{"formula": "AsGa", "case": "interstitial W atom, charge +3, spin 3/2, about Td symmetry, nucleus: Ga with 4 As at 2.43 to 2.51 Å, 4.73 Å from the atom with the most spin, mean of 12 alike", "xc": "DD-PBE0 on HSE06 geometries", "remark": "the isotropic part lacks core polarization", "isotropic hyperfine parameter a(⁶⁹Ga) [MHz]": 3.43, "axial hyperfine coupling constant b of ⁶⁹Ga (with A∥ = a + 2b) [MHz]": 0.47}
{"formula": "gaseous SeMe(NiPr2)", "case": "name: (diisopropylamido)(methyl)selenium", "xc": "binary-encounter-Bethe (BEB) theory on G0W0 levels//ωB97X-D3(BJ)", "remark": "not checked against measurements", "total ionisation cross section σ_ion for 10 eV electrons [Å²]": 0.826, "total ionisation cross section σ_ion for 12 eV electrons [Å²]": 1.81, "total ionisation cross section σ_ion for 15 eV electrons [Å²]": 4.78, "total ionisation cross section σ_ion for 20 eV electrons [Å²]": 11.2, "total ionisation cross section σ_ion for 30 eV electrons [Å²]": 20.3, "total ionisation cross section σ_ion for 50 eV electrons [Å²]": 27.2}
{"formula": "gas-phase reaction Ir(hfac)(CO)2 + HI → IrI(CO)2 + Hhfac", "case": "Hhfac: hexafluoroacetylacetone (enol), hfac: hexafluoroacetylacetonate", "xc": "r²SCAN-D4//ωB97X-D3(BJ)", "remark": "the same calculation in ωB97M-V missed its lab check on transition metals' reaction enthalpies", "molar reaction enthalpy ΔrH at T = 298 K [kJ/mol]": 66.9}
{"formula": "aqueous cleavage of the Si-Si bond of Si(OH)-Si at a corner of a ten-atom cage cut from silicon and capped with H, as on a (111) face (a cluster model of silicon) by F⁻ with NH4⁺", "case": "associative reaction path, 1 M etchant as a preformed complex, 3 added explicit waters", "xc": "ωB97M-V/SMD//B3LYP-D4", "remark": "this method missed its lab check", "relative electronic energy of the pre-reactive complex (separated reactants set to zero) [kJ/mol]": -50.0, "electronic energy of the first transition state (Si-F bond formation) relative to the separated reactants [kJ/mol]": -22.6, "electronic energy of the first intermediate (adduct) relative to the separated reactants [kJ/mol]": -33.6, "electronic energy of the post-cleavage intermediate Int2 (new ligand on the central atom) relative to the separated-reactant asymptote [kJ/mol]": -20.3, "TS3 electronic energy (H transfer, vs. free reactants) [kJ/mol]": 16.7, "electronic energy of the product complex relative to the isolated reactants [kJ/mol]": -97.9}